First-principles data

Formula & System & Method & Remark & Result \\
\hline
amorphous phase of CaMgSi$_2$O$_6$ & one H2O molecule, at one cell's bottleneck, in a ring of 3 Mg, 2 Si and 5 O atoms, centred 1.52 Å from the nearest atom of the undisturbed glass, closest contact H to O 1.54 Å & PBE0-D3(BJ) on r2SCAN+rVV10 geometries & not checked against measurements; a learned potential made the glass; bonds of the glass change; for the intact gas, which may also react with the glass; one of the path's saddles is unconfirmed, so the barrier may be too low; a lower path may be missing & barrier to permeation (highest point of the easiest path through the glass, relative to the free gas) 0.38 eV; barrier to diffusion (highest point of the easiest path through the glass, relative to the lowest site) 1.71 eV \\
amorphous phase of TiSi$_2$O$_6$ & one Xe atom, at one cell's bottleneck, in a ring of 2 Ti, 4 Si and 6 O atoms, centred 1.86 Å from the nearest atom of the undisturbed glass, closest contact Xe to O 2.79 Å & PBE0-D3(BJ) on r2SCAN+rVV10 geometries & not checked against measurements; a learned potential made the glass & barrier to permeation (highest point of the easiest path through the glass, relative to the free gas) 3.20 eV; barrier to diffusion (highest point of the easiest path through the glass, relative to the lowest site) 3.44 eV \\
borosilicate glass with four B to 15 Si (modelled as Si30B8O72) & one triplet O2 molecule, at one cell's bottleneck, in a ring of 7 Si, 3 B and 10 O atoms, centred 2.49 Å from the nearest atom of the undisturbed glass, closest contact O to O 2.65 Å & r2SCAN on r2SCAN+rVV10 geometries & not checked against measurements; the glass is a bond-switching model; the search can miss sites where the gas takes an electron or reacts & barrier to permeation (highest point of the easiest path through the glass, relative to the free gas) 0.34 eV; barrier to diffusion (highest point of the easiest path through the glass, relative to the lowest site) 0.45 eV \\
amorphous phase of MgAl$_2$O$_4$ & one N2 molecule, at one cell's bottleneck, in a ring of 3 Al, 3 Mg and 6 O atoms, centred 1.55 Å from the nearest atom of the undisturbed glass, closest contact N to Mg 2.11 Å & rev-vdW-DF2 on r2SCAN+rVV10 geometries & not checked against measurements; a learned potential made the glass; bonds of the glass change; a lower path may be missing & barrier to permeation (highest point of the easiest path through the glass, relative to the free gas) 3.84 eV; barrier to diffusion (highest point of the easiest path through the glass, relative to the lowest site) 2.82 eV \\
amorphous Y2O3 & one He atom, at one cell's bottleneck, in a ring of 3 Y and 3 O atoms, centred 1.77 Å from the nearest atom of the undisturbed glass, closest contact He to O 2.06 Å & r2SCAN+rVV10 & not checked against measurements; a learned potential made the glass; bonds of the glass change; counted from a lower form of the glass & barrier to permeation (highest point of the easiest path through the glass, relative to the free gas) 1.62 eV; barrier to diffusion (highest point of the easiest path through the glass, relative to the lowest site) 1.38 eV; zero-point correction to the barrier to permeation 0.09 eV \\
amorphous phase of Al$_2$SiO$_5$ & one Ne atom, at one cell's bottleneck, in a ring of 3 Al, 3 Si and 6 O atoms, centred 1.65 Å from the nearest atom of the undisturbed glass, closest contact Ne to O 2.29 Å & rev-vdW-DF2 on r2SCAN+rVV10 geometries & not checked against measurements; a learned potential made the glass; bonds of the glass change & barrier to permeation (highest point of the easiest path through the glass, relative to the free gas) 1.28 eV; barrier to diffusion (highest point of the easiest path through the glass, relative to the lowest site) 1.38 eV \\
amorphous phase of MgSiO$_3$ & one Ar atom, at one cell's bottleneck, in a ring of 3 Mg, 3 Si and 6 O atoms, centred 2.03 Å from the nearest atom of the undisturbed glass, closest contact Ar to O 2.45 Å & PBE0-D3(BJ) on r2SCAN+rVV10 geometries & not checked against measurements; a learned potential made the glass; bonds of the glass change; one of the path's saddles is unconfirmed, so the barrier may be too low; a lower path may be missing & barrier to permeation (highest point of the easiest path through the glass, relative to the free gas) 3.16 eV; barrier to diffusion (highest point of the easiest path through the glass, relative to the lowest site) 2.75 eV \\
amorphous phase of As$_2$Se$_3$ & one CO2 molecule, at the bottleneck in one periodic cell, closest contact 2.84 Å between O of the gas and As of the glass, opening centred 1.16 Å from the nearest atom of the undisturbed structure & PBE0-D3(BJ) on r2SCAN+rVV10 geometries & not checked against measurements; a learned potential made the glass & barrier to permeation (highest point of the easiest path through the glass, relative to the free gas) 0.86 eV; barrier to diffusion (highest point of the easiest path through the glass, relative to the lowest site) 0.95 eV \\
amorphous phase of Nb$_2$O$_5$ & one N2 molecule & rev-vdW-DF2 on r2SCAN+rVV10 geometries & not checked against measurements; a learned potential made the glass; in some cells a lower path may be missing & barrier to permeation (highest point of the easiest path through the glass, relative to the free gas, median over 5 cells) 2.03 eV \\
amorphous phase of GeS$_2$ & one HF molecule, at the bottleneck in one periodic cell, closest contact 2.70 Å between H of the gas and S of the glass, opening centred 3.3 Å from the nearest atom of the undisturbed structure & r2SCAN+rVV10 & not checked against measurements; a learned potential made the glass & barrier to permeation (highest point of the easiest path through the glass, relative to the free gas) -0.28 eV; barrier to diffusion (highest point of the easiest path through the glass, relative to the lowest site) 0.39 eV; zero-point correction to the barrier to permeation 0.02 eV \\
amorphous phase of GeSe$_2$ & one H2O molecule, at the bottleneck in one periodic cell, closest contact 2.30 Å between H of the gas and Se of the glass, opening centred 1.84 Å from the nearest atom of the undisturbed structure & r2SCAN on r2SCAN+rVV10 geometries & not checked against measurements; a learned potential made the glass; a lower path may be missing & barrier to permeation (highest point of the easiest path through the glass, relative to the free gas) 0.19 eV; barrier to diffusion (highest point of the easiest path through the glass, relative to the lowest site) 0.56 eV \\
amorphous ZrSiO4 & one triplet O2 molecule, at one cell's bottleneck, in a ring of 2 Zr, 4 Si and 6 O atoms, centred 1.7 Å from the nearest atom of the undisturbed glass, closest contact O to O 2.41 Å & PBE0-D3(BJ) on r2SCAN+rVV10 geometries & not checked against measurements; a learned potential made the glass; the search can miss sites where the gas takes an electron or reacts & barrier to permeation (highest point of the easiest path through the glass, relative to the free gas) 2.24 eV; barrier to diffusion (highest point of the easiest path through the glass, relative to the lowest site) 2.40 eV \\
phosphosilicate glass with one P to eight Si (modelled as Si32P4O74) & one Cl2 molecule, at one cell's bottleneck, in a ring of 9 Si, 1 P and 10 O atoms, centred 2.17 Å from the nearest atom of the undisturbed glass, closest contact Cl to O 2.72 Å & rev-vdW-DF2 on r2SCAN+rVV10 geometries & not checked against measurements; the glass is a bond-switching model & barrier to permeation (highest point of the easiest path through the glass, relative to the free gas) 1.21 eV; barrier to diffusion (highest point of the easiest path through the glass, relative to the lowest site) 1.56 eV \\